Simulation summary

D023 ZrAl₃ by PBE -> magnetization M 0.00 Bohr magnetons per atom
HfMo₃Re₃ in P6̄m2, hexagonal by r²SCAN+rVV10 -> magnetization M 0.00 Bohr magnetons per atom
YbMgGe in P6̄2m, hexagonal by r2SCAN -> magnetization M 0.00 Bohr magnetons per atom
BePdBr4 in C2/c by HSE06+D3 -> magnetization M 0.00 Bohr magnetons per atom
CrTiF₆ in I4/mmm, tetragonal by r²SCAN+U -> magnetization M 0.00 Bohr magnetons per atom
BiHgO₂I in P2₁/m, monoclinic by r²SCAN+D4 -> magnetization M 0.00 Bohr magnetons per atom
K₃P₁₁ in Pbcn, orthorhombic by HSE06 -> magnetization M 0.00 Bohr magnetons per atom
EuMgPBr in R3̄m, rhombohedral by r²SCAN+rVV10 (remark: the magnetic order is undecided) -> magnetization M 1.75 Bohr magnetons per atom
ZnMnSe₂ in Pmc2₁, orthorhombic by r²SCAN+rVV10 -> magnetization M 0.00 Bohr magnetons per atom
Zr3Ti5Mo in P-62m by r2SCAN -> magnetization M 0.01 Bohr magnetons per atom
Rb₅Lu(O₂)₄ in I222, orthorhombic by r2SCAN -> magnetization M 0.00 Bohr magnetons per atom
CaCdPb in P6₃mc, hexagonal by PBE -> magnetization M 0.00 Bohr magnetons per atom
L12 Pt3Sn in Pm-3m by r2SCAN -> magnetization M 0.00 Bohr magnetons per atom
CaCu(CO₃)₂ in P1̄, triclinic by r2SCAN -> magnetization M 0.10 Bohr magnetons per atom
Ba₂SeF₂ in P3̄m1, trigonal by r²SCAN+rVV10 -> magnetization M 0.00 Bohr magnetons per atom
(C₄H₄N₂)(I₂) in P1̄, triclinic by r²SCAN+rVV10 -> magnetization M 0.00 Bohr magnetons per atom
matlockite-type BaClF in P4/nmm, tetragonal by PBE -> magnetization M 0.00 Bohr magnetons per atom
Ca₂NiSi₂ in C2/m, monoclinic by PBE -> magnetization M 0.00 Bohr magnetons per atom
ThRu₂P₂ in Pnma, orthorhombic by r2SCAN -> magnetization M 0.00 Bohr magnetons per atom
stannite Cu₂ZnSiSe₄ by HSE06+D3 -> magnetization M 0.00 Bohr magnetons per atom
YScSi₃ in Cmcm, orthorhombic by r2SCAN -> magnetization M 0.00 Bohr magnetons per atom
CsTbCdTe₃ in Cmcm, orthorhombic by PBE (remark: 4f moments left out) -> magnetization M 0.00 Bohr magnetons per atom
Mn3Pd2F10 in P42/mnm by r²SCAN+U -> magnetization M 0.00 Bohr magnetons per atom
PbPdO4 in P2/m by r2SCAN -> magnetization M 0.00 Bohr magnetons per atom
Sc₃SnB₅ in P6̄m2, hexagonal by PBE -> magnetization M 0.00 Bohr magnetons per atom
Na₃VO₄ in P2₁/m, monoclinic by r2SCAN -> magnetization M 0.00 Bohr magnetons per atom
TiVN₂ in P4/mmm, tetragonal by r2SCAN -> magnetization M 0.00 Bohr magnetons per atom
Ca2LuRuO6 in P1 by r2SCAN -> magnetization M 0.00 Bohr magnetons per atom
Tl₃CuBr₅ in C2/c, monoclinic by r2SCAN -> magnetization M 0.11 Bohr magnetons per atom
NiV5Se8 in P21/m by PBEsol -> magnetization M 0.00 Bohr magnetons per atom
CaAs in P6̄2m, hexagonal by r2SCAN -> magnetization M 0.00 Bohr magnetons per atom
NaIrP in P4/nmm, tetragonal by r2SCAN -> magnetization M 0.00 Bohr magnetons per atom